Computed values

Formula & Space group & Theory & Result \\
\hline
SrAg$_{2}$MgF$_{6}$ & P2$_{1}$/c, No. 14 & DFT (r2SCAN) & E_above_hull 65 meV/atom; cohesive energy of the solid 4.28 eV atom⁻¹; density 5.12 g/cc \\
C14H14S2 & P21/c & r²SCAN+rVV10 & d$_{NN}$(C–H) 1.08 angstrom; distance between nearest carbon atoms 1.39 angstrom; d$_{NN}$(C–S) 1.76 angstrom \\
PdAg4Au3 & C2/m & DFT (r2SCAN) & optical absorption per unit volume of a small spherical particle in water between 400 and 700 nm 31 μm²/μm³; optical absorption per unit volume of a small spherical particle in water between 700 and 1350 nm 3.0 μm²/μm³ \\
CaNF & C2/m, No. 12 & r²SCAN shifted to the HSE06 gap & n (E ∥ c, λ = 589 nm) 1.70; refractive index n$_{b}$ at 589 nm 2.15; refractive index along a* (λ = 589 nm) 2.21 \\
Ca$_{5}$Zn & P4/mmm, No. 123 & DFT (r2SCAN) & D(E$_{F}$) 1.14 per eV per atom \\
GdCo$_{12}$B$_{6}$ & R$\bar{3}$m, No. 166 & DFT (r2SCAN) & d$_{NN}$(Co–B) 2.01 angstrom; d$_{NN}$(Gd–B) 3.01 angstrom \\
RbGdCdSe$_{3}$ & Cmcm, No. 63 & r²SCAN+rVV10 & maximum local spin magnetic moment μ$_{spin}$ within a sphere 6.99 μB; total energy of the lowest non-AM ordering minus that of the lowest AM ordering -1.3 meV per magnetic atom \\
Ag$_{5}$BiSe$_{5}$ & C2/m, No. 12 & DFT (r2SCAN) & avg. Bader charge (Ag) 0.37 e; avg. Bader charge (Bi) 1.16 e; avg. Bader charge (Se) -0.61 e \\